Simulation summary

rhombohedral SnV6O12 (R-3) | Meep, on r2SCAN | WGP extinction ratio at 193 nm 34.1 dB | transmission of the wire grid at 193 nm 24 %
cubic HfO2 (Fm-3m) | Meep, on r2SCAN with the gap of HSE06 | WGP extinction ratio at 193 nm 9.6 dB | transmission of the wire grid at 193 nm 25 %
HfV2O6 (Pbcn) | Meep, on r2SCAN+U with the gap of HSE06 | WGP extinction ratio at 193 nm 37.8 dB | transmission of the wire grid at 193 nm 25 %
In4GeSb2Te (I-42m), gap: G0W0, wavelength: 193, period: 100, width: 30, height: 150 | Meep, on r2SCAN+rVV10 with the gap of G₀W₀@r2SCAN | WGP extinction ratio at 193 nm 11.1 dB | transmission of the wire grid at 193 nm 28 %
beta′-As2Te3 | Meep, on r2SCAN+rVV10 with the gap of HSE06 | WGP extinction ratio at 193 nm 5.5 dB | transmission of the wire grid at 193 nm 19 %
monoclinic HgIn2Te2 (P21/m) | Meep, on r2SCAN+rVV10 | WGP extinction ratio at 193 nm 10.0 dB | transmission of the wire grid at 193 nm 24 %
cubic CaCo3V4O12 (Im-3), gap: HSE06, wavelength: 193, period: 100, width: 30, height: 150 | an index that was given by hand (remark: with an index that was given by hand) | WGP extinction ratio at 193 nm 22.5 dB | transmission of the wire grid at 193 nm 28 % | optical constant n of the film at a wavelength of 193 nm 1.74 | imaginary part of the film's refractive index at 193 nm 1.33
Fe3V(PO4)4 (Pm) | Meep, on r2SCAN+U with the gap of HSE06 | WGP extinction ratio at 193 nm 7.5 dB | transmission of the wire grid at 193 nm 50 %
rock salt TaC | Meep, on r2SCAN | WGP extinction ratio at 193 nm 25.3 dB | transmission of the wire grid at 193 nm 30 %
ThRhCd2 (Fm-3m) | Meep, on r2SCAN | WGP extinction ratio at 193 nm 20.8 dB | transmission of the wire grid at 193 nm 28 %
tetragonal ScTaPt6 (P4/mmm) | Meep, on r2SCAN | WGP extinction ratio at 193 nm 16.5 dB | transmission of the wire grid at 193 nm 29 %
tetragonal Si2BP (I-42d) | Meep, on r2SCAN with the gap of HSE06 | WGP extinction ratio at 193 nm 24.5 dB | transmission of the wire grid at 193 nm 42 %
orthorhombic BaIn2Bi (Cmcm) | Meep, on r2SCAN+rVV10 | WGP extinction ratio at 193 nm 5.5 dB | transmission of the wire grid at 193 nm 25 %
triclinic Nd6TaO12 (P-1) | Meep, on r2SCAN with the gap of HSE06 | WGP extinction ratio at 193 nm 14.0 dB | transmission of the wire grid at 193 nm 30 %
tetragonal ordered BaHf0.5Ti0.5O3 (P4/mmm) | Meep, on r2SCAN with the gap of HSE06 | WGP extinction ratio at 193 nm 15.4 dB | transmission of the wire grid at 193 nm 43 %
Al6Ge5 (R-3c) | Meep, on r2SCAN with the gap of HSE06 | WGP extinction ratio at 193 nm 10.5 dB | transmission of the wire grid at 193 nm 30 %